{"formula": "CaSmCuO3Cl", "sg": "P4/nmm", "xc": "DFT (r2SCAN)", "shear modulus [GPa]": 49.1, "Young's modulus [GPa]": 123, "Poisson ratio": 0.25, "density [g/cm³]": 5.49, "hydrostatic bulk modulus [GPa]": 65.6, "universal anisotropy index": 1.9}
{"formula": "Ba2SrMgO", "sg": "P4/mmm", "xc": "r2SCAN+rVV10", "formation energy [eV/atom]": -1.16}